According to r²SCAN, Au2CuAgIn4Te8 in Amm2 has an average volume per atom of 33 Å³/atom.

According to optB88-vdW, SrHfPd2 in P4/mmm (remark: doubtful: it includes the strain energy of another functional's geometry) has a formation energy per atom of -0.7 eV/atom.